formula	symmetry	system	theory	remark	result
Sc2S3	C2/c	neutral Sc vacancy (site 2 of 2), 30-atom cell	r2SCAN+SOC	doubtful: the moment doesn't fit the electron count, so bands are partly filled on this k-mesh	total magnetization of the cell 2.704 μB; largest single-site spin moment (m_max) 0.350 μB; magnitude of the largest atomic orbital magnetic moment 0.005 μB
Zn2RhTi3 (110)	P4mm, no. 99	8.8 Å slab	DFT-r2SCAN	-	⟨d_NN⟩ 2.594 angstrom; z_max − z_min of the slab's atomic positions 7.256 angstrom; shortest nearest-neighbor distance 2.477 angstrom
La3CaSe4	Cmmm, no. 65	-	DFT-r2SCAN	-	a 8.618 angstrom; unit cell dimension b 12.13 angstrom; c-axis lattice parameter 4.272 angstrom
AlNb7B6	P-1, no. 2	dopants far apart	DFT-PBEsol	doubtful: the cell, or its vacuum, may be too small for this result	E(pair) − E(isolated defects) -0.293 eV
chalcopyrite CuBS2	-	point defect Mo_Cu, site fraction 1/10	DFT-HSE06	doubtful: it includes the strain energy of another functional's geometry	substitution energy 3.6 eV
Ga3BNP3	Cm, no. 8	-	MACE-MPA-0 (machine-learned potential)	-	enthalpy of formation -0.2 eV atom⁻¹
Co3Ag3Cu	R3m	-	PET-OMat-S (machine-learned potential)	-	lowest optical-branch frequency at the BZ center (negative for an imaginary mode) 37.62 1/cm
SnVW2S8	Cm, no. 8	point defect Ta_W (site 1 of 2), site fraction 1/4	DFT-HSE06	doubtful: it includes the strain energy of another functional's geometry	substitution energy -2.1 eV
In7AlSb8	Amm2	neutral In vacancy (site 2 of 4), 32-atom cell, from the pure elements	DFT-HSE06	doubtful: it includes the strain energy of another functional's geometry	formation enthalpy 3.2 eV
titanium (Ti)	P6/mmm, no. 191	(10-11) slab, 6.8 Å slab	SG4	-	DOS within ~0.2 eV of E_F 1.850 states/eV per atom
Zn3Ti3N	Fd-3m, no. 227	-	HISS	-	DOS within ~0.4 eV of E_F 0.473 states/eV per atom
orthorhombic copper germanium selenide (010)	-	5.8 Å slab	DFT-r2SCAN	-	vacuum work function 4.9 eV
HfNb2CN2	I4mm	P substituting for C, 1 in 5	DFT-PBEsol	-	substitution energy 1.6 eV
InAgBaP2	C2/m, no. 12	point defect V_Ba^×, supercell size: 30 atoms	DFT-r2SCAN	-	computed widest gap in the density of states around E_F 0.352 eV; computed electronic gap between occupied and empty levels 0.000 eV
Pb5S3Se2	C2/m	(100) surface, 12.2 Å film	r2SCAN+SOC	doubtful: it includes the strain energy of another functional's geometry	E_surf 0.3 J/m²
Al6CuNiPt2 (010)	Cm, no. 8	4.1 Å slab	DFT-HSE06	-	vacuum work function 4.7 eV
Ru3PtGeSi3	P4mm	(110) surface, 4.2 Å film	r2SCAN+SOC	-	vacuum work function 4.9 eV
In3PdSc4 (110)	P4/mmm, no. 123	11.6 Å slab	DFT-HSE06	-	DOS within ~0.2 eV of E_F 0.492 states/eV per atom
Ga2S2Se	I41md	neutral Ga vacancy, 40-atom cell	DFT-PBEsol	-	total magnetization of the cell 1 μB; largest single-site spin moment (m_max) 0.288 μB
Zn2Cd2SSe3	Amm2, no. 38	point defect Bi_Se (site 2 of 2), site fraction 1/12	PET-OMat-S (machine-learned potential)	-	substitution energy 2.6 eV
GaBiO3 (001)	P21/c, no. 14	11.3 Å slab	DFT-HSE06	-	valence band maximum below the vacuum level 6.4 eV
VZrS4	Pc, no. 7	-	SevenNet-l3i5 (machine-learned potential)	doubtful: it relaxed to a cell whose proportions differ from the given one's by over 8%	cell volume per atom 18 Å3/atom
Mg2PdAl	P63/mmc	(11-20) surface, 10.9 Å film	r2SCAN+D3(BJ)-ATM	-	vacuum work function 4.2 eV
In2Al5As5Sb2	Cm	Ga substituting for In (site 2 of 2), 1 in 6	DFT-r2SCAN	-	substitution energy -0.1 eV